Relaxed structures from a DFT study of Zr substituting for Al at the Σ3 (112)[1-10] symmetric tilt grain boundary in CsCl-type RhAl

They can include metastable forms and reference structures, such as a clean host or a free molecule. Learned potentials proposed many of the starting structures, and made any amorphous part.

A slab (Al95Rh96Zr), relaxed in r2SCAN with the first 24 atoms held:
192
Lattice="8.4246 5.159 0 -8.4246 5.159 0 0 0 41.01" pbc="T T F"
Rh -4.213 4.344 18.525
Rh 0 4.344 18.525
Rh 4.213 4.344 18.525
Rh 0 9.503 18.525
Al 0 1.785 18.557
Al -4.212 6.944 18.557
Al 0 6.944 18.557
Al 4.212 6.944 18.557
Rh -2.107 2.648 19.896
Rh 2.106 2.648 19.896
Al -6.319 5.22 19.896
Al -2.106 5.22 19.896
Al 2.106 5.22 19.896
Al 6.318 5.22 19.896
Rh -2.106 7.807 19.896
Rh 2.106 7.807 19.896
Al 0 1.784 21.236
Al -4.212 6.943 21.236
Al 0 6.943 21.236
Al 4.212 6.943 21.236
Rh -4.213 4.344 21.27
Rh 0 4.344 21.27
Rh 4.213 4.344 21.27
Rh 0 9.503 21.27
Al -4.218 3.423 6.513
Al -0.006 3.422 6.513
Al 4.206 3.423 6.513
Al -0.006 8.582 6.513
Rh -0.006 0.833 6.588
Rh -4.218 5.992 6.588
Rh -0.006 5.992 6.588
Rh 4.206 5.992 6.588
Al -2.113 1.675 7.527
Al 2.1 1.675 7.527
Al -2.113 6.833 7.527
Al 2.1 6.833 7.527
Rh -6.324 4.23 7.652
Rh -2.112 4.23 7.652
Rh 2.1 4.23 7.652
Rh 6.313 4.23 7.652
Rh -0.008 2.568 8.916
Al -4.22 5.153 8.858
Al -0.007 5.154 8.858
Al 4.205 5.153 8.858
Rh -4.22 7.727 8.916
Rh -0.008 7.727 8.916
Rh 4.205 7.727 8.916
Al -0.007 10.312 8.858
Al -2.113 3.44 10.039
Al 2.099 3.44 10.039
Al -2.114 8.599 10.039
Al 2.099 8.599 10.039
Rh -6.326 6.023 10.101
Rh -2.113 6.023 10.101
Rh 2.099 6.023 10.101
Rh 6.311 6.023 10.101
Al -0.006 1.722 11.295
Rh -4.219 4.301 11.305
Rh -0.007 4.301 11.305
Rh 4.206 4.301 11.305
Al -4.219 6.881 11.295
Al -0.006 6.881 11.295
Al 4.206 6.881 11.295
Rh -0.007 9.46 11.305
Rh -2.112 2.6 12.522
Rh 2.1 2.6 12.522
Al -6.324 5.172 12.501
Al -2.112 5.172 12.501
Al 2.1 5.172 12.501
Al 6.313 5.172 12.501
Rh -2.112 7.759 12.522
Rh 2.1 7.759 12.522
Rh -0.005 0.874 13.722
Al -4.217 3.461 13.721
Al -0.005 3.461 13.721
Al 4.208 3.461 13.721
Rh -4.217 6.033 13.722
Rh -0.005 6.033 13.722
Rh 4.208 6.033 13.722
Al -0.005 8.62 13.721
Al -2.11 1.743 14.948
Al 2.103 1.743 14.948
Rh -6.322 4.329 14.946
Rh -2.11 4.329 14.946
Rh 2.103 4.329 14.945
Rh 6.315 4.329 14.946
Al -2.11 6.902 14.948
Al 2.103 6.902 14.948
Rh -4.215 2.606 16.123
Rh -0.002 2.606 16.123
Rh 4.21 2.606 16.123
Rh -0.002 7.765 16.123
Al -0.003 0.033 16.169
Al -4.215 5.192 16.169
Al -0.002 5.192 16.169
Al 4.21 5.192 16.169
Al -2.107 3.476 17.414
Al 2.105 3.476 17.414
Rh -6.32 6.069 17.387
Rh -2.107 6.069 17.387
Rh 2.105 6.069 17.387
Rh 6.317 6.069 17.387
Al -2.107 8.635 17.413
Al 2.105 8.635 17.413
Al -2.107 3.476 22.377
Al 2.105 3.475 22.377
Rh -6.32 6.069 22.407
Rh -2.107 6.069 22.406
Rh 2.105 6.069 22.407
Rh 6.317 6.069 22.406
Al -2.107 8.635 22.377
Al 2.105 8.634 22.377
Al -0.002 0.034 23.625
Al -4.215 5.192 23.624
Al -0.002 5.193 23.624
Al 4.21 5.193 23.625
Rh -4.214 2.608 23.671
Rh -0.002 2.607 23.671
Rh 4.21 2.608 23.671
Rh -0.001 7.767 23.671
Al -2.109 1.742 24.841
Al 2.103 1.742 24.841
Al -2.109 6.901 24.839
Al 2.104 6.901 24.841
Rh -6.321 4.326 24.852
Rh -2.109 4.326 24.85
Rh 2.103 4.325 24.852
Rh 6.315 4.327 24.85
Rh -0.005 0.879 26.073
Al -4.216 3.463 26.075
Al -0.004 3.463 26.075
Al 4.208 3.464 26.075
Rh -4.217 6.038 26.07
Rh -0.003 6.038 26.07
Rh 4.208 6.039 26.073
Al -0.004 8.623 26.075
Rh -2.111 2.593 27.284
Rh 2.101 2.593 27.282
Al -6.324 5.174 27.282
Al -2.111 5.172 27.275
Al 2.101 5.174 27.282
Al 6.313 5.175 27.283
Rh -2.111 7.755 27.276
Rh 2.101 7.753 27.282
Al -0.006 1.729 28.513
Rh -4.218 4.316 28.489
Rh -0.006 4.316 28.489
Rh 4.206 4.317 28.491
Al -4.22 6.888 28.507
Al -0.005 6.888 28.507
Al 4.207 6.888 28.513
Rh -0.007 9.476 28.491
Al -2.113 3.436 29.717
Al 2.098 3.438 29.714
Rh -6.325 6.016 29.707
Rh -2.113 6.017 29.688
Rh 2.098 6.017 29.707
Rh 6.312 6.013 29.711
Al -2.113 8.599 29.711
Al 2.1 8.597 29.714
Rh -0.007 2.579 30.914
Rh 4.212 2.585 30.904
Rh -0.016 7.744 30.904
Rh 4.203 7.739 30.914
Al -4.22 5.156 30.973
Al -0.007 5.156 30.973
Al 4.209 5.159 30.978
Al 8.412 5.158 30.978
Al 2.107 1.71 32.145
Rh -6.334 4.285 32.098
Rh -2.114 4.284 32.092
Rh 2.104 4.285 32.097
Rh 6.31 4.286 32.14
Al -2.114 6.848 32.115
Al 2.09 6.869 32.144
Al -2.115 1.707 32.17
Rh -0.037 0.782 33.392
Rh -4.224 5.938 33.362
Rh -0.004 5.939 33.363
Rh 4.234 5.94 33.392
Al -4.223 3.397 33.481
Al -0.006 3.397 33.484
Al 4.177 3.36 33.474
Al 0.021 8.52 33.472
Rh 2.076 2.521 34.422
Rh -2.113 7.645 34.402
Rh 2.121 7.679 34.421
Rh -2.115 2.57 34.452
Al -6.338 5.119 34.503
Al -2.114 5.122 34.52
Al 2.109 5.118 34.503
Zr 6.312 5.04 34.774

A slab (Al95Rh96Zr), relaxed in r2SCAN with the first 24 atoms held:
192
Lattice="8.4246 5.159 0 -8.4246 5.159 0 0 0 41.01" pbc="T T F"
Rh -4.213 4.344 18.525
Rh 0 4.344 18.525
Rh 4.213 4.344 18.525
Rh 0 9.503 18.525
Al 0 1.785 18.557
Al -4.212 6.944 18.557
Al 0 6.944 18.557
Al 4.212 6.944 18.557
Rh -2.107 2.648 19.896
Rh 2.106 2.648 19.896
Al -6.319 5.22 19.896
Al -2.106 5.22 19.896
Al 2.106 5.22 19.896
Al 6.318 5.22 19.896
Rh -2.106 7.807 19.896
Rh 2.106 7.807 19.896
Al 0 1.784 21.236
Al -4.212 6.943 21.236
Al 0 6.943 21.236
Al 4.212 6.943 21.236
Rh -4.213 4.344 21.27
Rh 0 4.344 21.27
Rh 4.213 4.344 21.27
Rh 0 9.503 21.27
Al -4.219 3.426 6.514
Al -0.007 3.425 6.514
Al 4.205 3.426 6.514
Al -0.007 8.584 6.514
Rh -0.007 0.836 6.589
Rh -4.219 5.995 6.588
Rh -0.007 5.995 6.589
Rh 4.205 5.995 6.588
Al -2.114 1.678 7.527
Al 2.098 1.677 7.527
Al -2.114 6.837 7.527
Al 2.099 6.837 7.527
Rh -6.325 4.234 7.652
Rh -2.113 4.234 7.652
Rh 2.099 4.234 7.652
Rh 6.311 4.234 7.652
Rh -0.009 2.571 8.916
Al -4.221 5.156 8.859
Al -0.008 5.156 8.859
Al 4.204 5.156 8.859
Al 8.416 5.156 8.859
Rh -4.221 7.73 8.916
Rh -0.009 7.73 8.916
Rh 4.204 7.73 8.916
Al -2.114 3.443 10.039
Al 2.098 3.443 10.039
Al -2.115 8.602 10.039
Al 2.098 8.602 10.039
Rh -6.327 6.026 10.102
Rh -2.114 6.026 10.102
Rh 2.098 6.026 10.102
Rh 6.31 6.026 10.102
Al -0.007 1.724 11.296
Rh -4.22 4.303 11.305
Rh -0.008 4.303 11.305
Rh 4.205 4.303 11.305
Al -4.22 6.883 11.296
Al -0.007 6.883 11.296
Al 4.205 6.883 11.296
Rh -0.008 9.462 11.305
Rh -2.113 2.602 12.523
Rh 2.099 2.602 12.523
Al -6.325 5.174 12.502
Al -2.113 5.174 12.502
Al 2.1 5.174 12.502
Al 6.312 5.174 12.502
Rh -2.113 7.761 12.523
Rh 2.099 7.761 12.523
Rh -0.005 0.876 13.722
Al -4.218 3.463 13.722
Al -0.005 3.463 13.722
Al 4.207 3.463 13.722
Rh -4.218 6.035 13.722
Rh -0.005 6.035 13.722
Rh 4.207 6.035 13.722
Al -0.005 8.622 13.722
Al -2.11 1.744 14.948
Al 2.102 1.744 14.948
Rh -6.322 4.33 14.946
Rh -2.11 4.33 14.946
Rh 2.102 4.33 14.946
Rh 6.314 4.33 14.946
Al -2.11 6.903 14.948
Al 2.102 6.903 14.948
Rh -4.215 2.607 16.123
Rh -0.003 2.607 16.123
Rh 4.21 2.607 16.123
Rh -0.003 7.766 16.123
Al -0.003 0.034 16.169
Al -4.215 5.193 16.169
Al -0.003 5.193 16.169
Al 4.209 5.193 16.169
Al -2.107 3.476 17.414
Al 2.105 3.476 17.414
Rh -6.32 6.069 17.388
Rh -2.107 6.069 17.387
Rh 2.105 6.069 17.388
Rh 6.317 6.069 17.388
Al -2.107 8.635 17.413
Al 2.105 8.635 17.414
Al -2.107 3.476 22.375
Al 2.106 3.477 22.377
Rh -6.32 6.07 22.406
Rh -2.108 6.07 22.405
Rh 2.105 6.07 22.406
Rh 6.317 6.07 22.406
Al -2.107 8.636 22.377
Al 2.105 8.636 22.377
Al -0.002 0.036 23.625
Al -4.215 5.195 23.624
Al -0.002 5.195 23.624
Al 4.21 5.195 23.625
Rh -4.215 2.61 23.67
Rh -0.002 2.61 23.67
Rh 4.21 2.61 23.671
Rh -0.002 7.769 23.671
Al -2.11 1.745 24.841
Al 2.102 1.745 24.841
Rh -2.11 4.328 24.848
Al -2.11 6.905 24.838
Al 2.103 6.904 24.841
Rh -6.322 4.329 24.852
Rh 2.103 4.329 24.852
Rh 6.315 4.33 24.851
Rh -0.005 0.885 26.07
Al -4.218 3.466 26.074
Al -0.003 3.466 26.074
Al 4.207 3.468 26.075
Rh -4.218 6.043 26.07
Rh -0.005 6.042 26.07
Rh 4.207 6.044 26.07
Al -0.005 8.627 26.075
Rh -2.112 2.598 27.282
Rh 2.101 2.597 27.282
Al -6.324 5.179 27.283
Al -2.112 5.174 27.263
Al 2.099 5.179 27.282
Al 6.312 5.18 27.283
Rh -2.112 7.76 27.276
Rh 2.1 7.756 27.283
Al -0.008 1.734 28.513
Rh -4.22 4.318 28.487
Rh -0.007 4.318 28.487
Rh 4.203 4.326 28.488
Al -4.222 6.893 28.511
Al -0.005 6.893 28.51
Al 4.206 6.893 28.513
Rh -0.006 9.486 28.488
Al -2.114 3.444 29.723
Al 2.079 3.453 29.713
Rh -6.33 6.023 29.71
Rh -2.115 6.004 29.665
Rh 2.101 6.023 29.71
Rh 6.31 6.027 29.711
Al -2.114 8.612 29.709
Al 2.117 8.612 29.713
Rh -0.009 2.582 30.917
Rh 4.163 2.607 30.896
Rh 4.202 7.742 30.917
Rh 0.031 7.765 30.895
Al -0.002 0.007 30.981
Al -4.243 5.147 30.987
Al 0.012 5.146 30.986
Al 4.194 5.167 30.981
Rh -2.115 4.236 32.135
Rh -6.334 4.283 32.118
Rh 2.101 4.282 32.118
Rh 6.307 4.341 32.124
Al -2.116 1.719 32.171
Al 2.096 1.711 32.172
Al 2.098 6.87 32.171
Zr -2.115 6.877 32.253
Rh -0.014 0.795 33.373
Rh -4.274 5.904 33.447
Rh 0.045 5.905 33.446
Rh 4.207 5.953 33.373
Al -4.224 3.371 33.518
Al -0.008 3.372 33.519
Al 4.19 3.405 33.572
Al 0.004 8.566 33.571
Rh -2.116 2.538 34.464
Rh 2.089 2.526 34.454
Al 6.308 5.172 34.538
Rh 2.104 7.685 34.453
Al -6.39 5.107 34.554
Al -2.114 5.095 34.608
Al 2.16 5.107 34.554
Rh -2.114 7.733 34.582
